Computed values

Within r2SCAN+rVV10, Ti2VTeSe4 in No. 1 is found to have a largest atomic moment of 2.14 μB, a magnetisation of 0.00 T, a size of the spin polarisation at Fermi level of 0.00 % and a lead of parallel spins over the best other order of -17 meV per magnetic atom. CrTiO4 in No. 109 was studied in r2SCAN+U, where its largest atomic moment equals 1.84 μB and its lead of parallel spins over the best other order equals 23.8 meV per magnetic atom. RuIr2O7 in No. 14 was studied in r2SCAN+rVV10, where its largest atomic moment equals 0.75 μB, its magnetisation equals 0.00 T, its size of the spin polarisation at Fermi level equals 0.00 % and its lead of parallel spins over the best other order equals -41 meV per magnetic atom. ReTe2Cl12 in No. 2 was studied in r2SCAN+rVV10, where its largest atomic moment equals 1.75 μB, its magnetisation equals 0.00 T and its lead of parallel spins over the best other order equals -9 meV per magnetic atom. Within hybrid DFT (HSE06), HfW4O12 in P-1 is found to have a largest atomic moment of 0.32 μB and a magnetisation of 0.00 T. Within r2SCAN+U, Mg2NiO3 in No. 164 (remark: the magnetic order is undecided) is found to have a largest atomic moment of 1.69 μB, a magnetisation of 0.42 T and a lead of parallel spins over the best other order of 0.0 meV per magnetic atom. Within r2SCAN+rVV10, PaSb in No. 166 is found to have a largest atomic moment of 1.12 μB, a magnetisation of 0.00 T and a size of the spin polarisation at Fermi level of 0.00 %. Within r2SCAN+U, CuNi3O4 in No. 139 is found to have a largest atomic moment of 1.66 μB, a magnetisation of 0.00 T and a size of the spin polarisation at Fermi level of 0.00 %.